Crystal; Symmetry; Method; Field gradient Vzz (Ir) [×10²¹ V/m²]; Field gradient's asymmetry (Ir)
IrPd2Te6; P-31m; r²SCAN+rVV10; 7.43; 0.00